DFT results

DFT-PBE run on Ti2SiSn [Pmn21], (100) surface, 5.7 Å film finished: electronic DOS in a window of about ±0.2 eV centered on the Fermi energy = 0.752 states/eV per atom
MACE-MPA-0 (machine-learned potential) run on TaSiC2 [#156], N substituting for C (site 1 of 6), substituted fraction x = 1/24 finished: substitutional energy = -0.95 eV